Crystal  Symmetry  Case  Method  Remark  Result
NiCa2Si2  C2/m  -  r2SCAN meta-GGA  -  formation energy -0.55 eV/atom
Bi3Ba8AsSe2  P1  neutral selenium vacancy defect (VSe), under selenium-rich conditions  r2SCAN meta-GGA  -  formation energy 4.91 eV
CuNbMo2Se6  P63/mcm  -  r2SCAN+rVV10  -  shear modulus 42 GPa; Young's modulus 108 GPa
Sc2CaSe4  P2/m  -  r2SCAN+rVV10  -  shear modulus 35 GPa; Young's modulus 86 GPa
AlNbReO6  Cmmm  -  r2SCAN meta-GGA  -  volume 10.5 Å³/atom
WNb11Ga3MnO36  P1  (0 0 1) facet  r2SCAN meta-GGA  may be polar  surface energy 0.69 J/m2
SnRa4As4  P42/nmc  -  r2SCAN+rVV10  -  shear modulus 17 GPa; Young's modulus 44 GPa
orthorhombic Cu3Ge  -  single thallium impurity atom  r2SCAN meta-GGA  -  heat of solution of Tl on Ge's site 1.04 eV; heat of solution of Tl on Ge's site at saturation 1.04 eV; change of volume by one atom of Tl on Ge's site 8.5 Å³; binding energy of Tl on Ge's site with a vacancy 0.18 eV
W7HfO24  P-1  -  r2SCAN+U  -  formation energy -2.21 eV/atom
Zn2MgRb2Si2H10  P-1  -  HSE06 hybrid DFT  -  computed band gap 3.01 eV
CoMnC  P21/c  -  r2SCAN meta-GGA  -  density 7.13 g/cm³; energy above competing phases 199 meV/atom; cohesive energy 5.12 eV/atom; states at Fermi level 0.54 per eV per atom
CdMgYKSeS3  R3m  -  r2SCAN+rVV10  -  volume 25.5 Å³/atom
VMo2Si6  Immm  (201) surface  r2SCAN meta-GGA  -  surface energy 2.38 J/m2
CH3NH3TlGe2Cl6  P1  -  r2SCAN+rVV10  -  volume 18.7 Å³/atom
Au3Tb3Sb4  I-43d  -  r2SCAN meta-GGA  4f moments left out  net magnetic moment 0.00 μB/atom
GaF3  Cmcm  -  r2SCAN meta-GGA  -  shear modulus 48 GPa; Young's modulus 108 GPa
TaRuO5  P21/c  neutral oxygen vacancy defect (VO), under oxygen-rich conditions  r2SCAN meta-GGA  -  formation energy 2.14 eV
ordered Sr0.2Ca0.8O  I4/m  (0 0 1) facet  the study of adsorption in HSE06+D4 (starting from r2SCAN's structures)  -  adsorption energy of F by HSE06+D4 0.95 eV
Ag14Pd3Ba2  R-3m  -  r2SCAN meta-GGA  -  bulk modulus 81 GPa
CuLuBaS3  Cmcm  -  r2SCAN meta-GGA  -  formation energy -1.96 eV/atom
TaGaO4  I41md  -  HSE06 hybrid DFT  -  net magnetic moment 0.00 μB/atom
MgBe3SiN4  P21/m  -  r2SCAN meta-GGA  -  formation energy -1.20 eV/atom
CuPt4  I4/m  -  r2SCAN meta-GGA  -  volume 14.6 Å³/atom
MgMo3F20  P-1  (021) surface  HSE06, as a correction to r2SCAN+U+rVV10  about 0.8 eV more on a face of like energy  ionisation energy by HSE06 10.86 eV; electron affinity by HSE06 at the most stable face 7.01 eV